Calculated properties

We ran r²SCAN on a cadmium dopant on a magnesium site (CdMg) in MgYbSi (Pnma) (1-in-8 replacement) (remark: doubtful) and found that its electronic density of states near the Fermi level (within about 0.4 eV) is 4.858 states/eV per atom. When neutral antisite platinum on the magnesium sublattice (PtMg) in SnPt5Mg (P4/mmm) (supercell size: 28 atoms) is calculated with r²SCAN, the electronic density of states near the Fermi level (within about 0.4 eV) is 0.667 states/eV per atom. When Bi3Sc6SbTe2 (C2) is calculated with GGA-PBEsol, the electronic density of states near the Fermi level (within about 0.4 eV) is 0.471 states/eV per atom and the mixing enthalpy with respect to C2/c Sc3Sb2Te and C2/c Sc3Bi2Te is -0.104 meV per atom. We ran HISS on a (11-20) slab of NiAs-type cobalt monoantimonide (7.6 Å thin film) and found that its electronic density of states near the Fermi level (within about 0.4 eV) is 0.400 states/eV per atom.